First-principles data

* cubic cadmium peroxide, -2.4% isotropic strain within the (110) plane: DFT-PBEsol energy relative to the unstrained structure 7.067 meV/atom, average in-plane stress (σxx + σyy)/2 (tensile > 0) -3.785 GPa